* rhombohedral Al$_4$AsGaP$_4$ (R3m): LDA mean electron mass 0.32 electron masses
* NaMgBN2 (I-4m2): PBEsol mean electron mass 0.46 electron masses
* monoclinic AsGePZn (Cc): MS-PBEl mean electron mass 0.07 electron masses
* tetragonal CdIn$_2$S$_4$ (cadmium indium sulfide) (I$\bar{4}$): PBEsol (remark: doubtful) mean electron mass 0.18 electron masses [measured: CdIn2S4 (phase not stated): electron mass 0.19 m_e (70 to 500 K, Hall and Seebeck effects)]
* triclinic In$_2$SSe$_5$ (P1): HSE06+D3(BJ) mean electron mass 0.28 electron masses
* Cd3GeI8 (R-3m): rVV10 mean electron mass 0.40 electron masses
* rhombohedral AgLaLu$_4$S$_8$ (R3m): PBEsol mean electron mass 0.55 electron masses
* orthorhombic K$_3$LiO$_2$ (Ibam): r2SCAN+D3(BJ) mean electron mass 0.44 electron masses
* orthorhombic Al$_2$B$_2$GaN$_5$ (Imm2): r²SCAN mean electron mass 0.49 electron masses
* Li2In2S3Se (C2): MS0 mean electron mass 0.32 electron masses
* trigonal Mg$_2$S$_3$Sr (P$\bar{3}$m1): r²SCAN mean electron mass 0.48 electron masses
* HfTeH2 (I4mm): PBEsol mean electron mass 0.36 electron masses